Computed values

Compound & Space group & Method & Result \\
\hline
ordered Ta₀.₅Nb₀.₅RuSb & Pm & r2SCAN shifted to the HSE06 gap & long-wavelength limit of the optical refractive index n_∞ 4.14; electronic dielectric constant 17.1; refractive index at 589 nm 5.32; long-wavelength Δn 0.002; birefringence at 589 nm 0.009; direct absorption edge (α = 1 μm⁻¹) 2.26 eV \\
Cs₃La(N₃)₆ & P1̄ & r2SCAN shifted to the HSE06 gap & long-wavelength limit of the optical refractive index n_∞ 1.83; electronic dielectric constant 3.34; refractive index at 589 nm 1.87; long-wavelength Δn 0.366; birefringence at 589 nm 0.402; Abbe number (ν_d) 25 \\
SrScS₂F & P4/mmm & r2SCAN shifted to the HSE06 gap & long-wavelength limit of the optical refractive index n_∞ 2.24; electronic dielectric constant 5.00; refractive index at 589 nm 2.38; long-wavelength Δn 0.354; birefringence at 589 nm 0.475; direct absorption edge (α = 1 μm⁻¹) 2.81 eV \\
C₁₆H₁₄N₂OS₂ & C2 & r2SCAN+rVV10 shifted to the HSE06 gap & long-wavelength limit of the optical refractive index n_∞ 1.92; electronic dielectric constant 3.68; refractive index at 589 nm 2.14; long-wavelength Δn 0.303; birefringence at 589 nm 0.668; Abbe number (ν_d) 2.6 \\
cubic double perovskite Sr₂AlSbO₆ & - & r2SCAN shifted to the HSE06 gap & long-wavelength limit of the optical refractive index n_∞ 1.86; electronic dielectric constant 3.48; refractive index at 589 nm 1.89; Abbe number (ν_d) 52; direct absorption edge (α = 1 μm⁻¹) 4.95 eV; calculated absorption edge offset above E_g 0.82 eV \\
Li₃Sr₂C₆O₆N₆F & P6₃/m & r2SCAN shifted to the HSE06 gap & long-wavelength limit of the optical refractive index n_∞ 1.79; electronic dielectric constant 3.22; refractive index at 589 nm 1.82; long-wavelength Δn 0.309; birefringence at 589 nm 0.334; Abbe number (ν_d) 37 \\
K2SiH5F & I4mm & r2SCAN shifted to the HSE06 gap & long-wavelength limit of the optical refractive index n_∞ 1.61; electronic dielectric constant 2.59; refractive index at 589 nm 1.64; long-wavelength Δn 0.029; birefringence at 589 nm 0.034; Abbe number (ν_d) 36 \\
C₁₃H₁₄N₄O₅ & P1̄ & r2SCAN+rVV10 shifted to the HSE06 gap & long-wavelength limit of the optical refractive index n_∞ 1.90; electronic dielectric constant 3.63; refractive index at 589 nm 2.05; long-wavelength Δn 0.718; birefringence at 589 nm 0.959; direct absorption edge (α = 1 μm⁻¹) 2.97 eV \\